Calculated properties

According to rev-vdW-DF2, the band of the Si-O stretch of OH bonded to Si (mixed with the bend of OH bonded to Si; motion of the slab's own bonds; 6 modes per cell) at the reacting site before the step O-H* + Mo(NtBu)2(NMe2)2 → O-Mo(NtBu)2(NMe2)* + HNMe2 on hydroxylated (101) face of α-cristobalite SiO$_{2}$ with 4.9 OH nm⁻² present as single silanols (cell covering 1.6 square nanometres) has a d$_{avg}$ of the bonds involved in the stretching mode of 1.645 angstrom.